{"compound": "Ga₃Nb₄Sc₂C₃", "space_group": "C2/c", "method": "DFT (r2SCAN)", "formation energy [eV/atom]": -0.69}
{"compound": "EuMgSi", "space_group": "Pnma", "method": "DFT (r2SCAN)", "formation energy [eV/atom]": -0.51}
{"compound": "La2Pt4Zn5", "space_group": "Fmmm", "method": "DFT (r2SCAN)", "formation energy [eV/atom]": -0.81}
{"compound": "GaZn₂Ba₄", "space_group": "R3̄m", "method": "DFT (r2SCAN)", "formation energy [eV/atom]": -0.20}
{"compound": "YBSe₃", "space_group": "P2₁/c", "method": "DFT (r2SCAN)", "formation energy [eV/atom]": -1.12}
{"compound": "C₄H₆O₂S₄", "space_group": "P1̄", "method": "r²SCAN+rVV10", "formation energy [eV/atom]": -0.28}
{"compound": "Rb2AlNp3O12", "space_group": "C2/m", "method": "r²SCAN+U", "formation energy [eV/atom]": -2.76}
{"compound": "MnNiTe₂", "space_group": "P2₁/c", "method": "r²SCAN+rVV10", "formation energy [eV/atom]": -0.33}
{"compound": "IrPtNaO₆", "space_group": "P3̄1c", "method": "DFT (r2SCAN)", "formation energy [eV/atom]": -0.81}
{"compound": "Al₆Cu₆Sr", "space_group": "Immm", "method": "DFT (r2SCAN)", "formation energy [eV/atom]": -0.27}
{"compound": "α-CsSO2F", "space_group": "Pnma", "method": "DFT (r2SCAN)", "formation energy [eV/atom]": -1.92}
{"compound": "Fe₃MnTa₂", "space_group": "P6₃/mmc", "method": "DFT (r2SCAN)", "formation energy [eV/atom]": -0.08}
{"compound": "PtSrO₃", "space_group": "Pnma", "method": "DFT (r2SCAN)", "formation energy [eV/atom]": -1.66}
{"compound": "KTe₆", "space_group": "C2/c", "method": "r²SCAN+rVV10", "formation energy [eV/atom]": -0.30}
{"compound": "Pr₂H₂SeS", "space_group": "P3̄m1", "method": "DFT (r2SCAN)", "formation energy [eV/atom]": -1.71}
{"compound": "Rh₃ZrMg₃", "space_group": "Cmmm", "method": "DFT (r2SCAN)", "formation energy [eV/atom]": -0.57}
{"compound": "Li₂NiMnP₂O₈", "space_group": "P2₁/m", "method": "r²SCAN+U", "formation energy [eV/atom]": -2.39}
{"compound": "Zn₁₂Gd", "space_group": "I4/mmm", "method": "DFT (r2SCAN)", "formation energy [eV/atom]": -0.21}
{"compound": "ZrNi9Zn2", "space_group": "P4/mmm", "method": "DFT (r2SCAN)", "formation energy [eV/atom]": -0.21}
{"compound": "Ga₉MgY₂", "space_group": "P4/mmm", "method": "DFT (r2SCAN)", "formation energy [eV/atom]": -0.36}
{"compound": "AuScY₂C", "space_group": "P4/mmm", "method": "DFT (r2SCAN)", "formation energy [eV/atom]": -0.61}
{"compound": "Sr2TbCu2GaO7", "space_group": "Ima2", "method": "DFT (r2SCAN)", "formation energy [eV/atom]": -2.37}
{"compound": "Y₄TbN₅", "space_group": "I4/mmm", "method": "DFT (r2SCAN)", "formation energy [eV/atom]": -1.96}
{"compound": "Ir₂NbTaY", "space_group": "I4̄m2", "method": "DFT (r2SCAN)", "formation energy [eV/atom]": -0.68}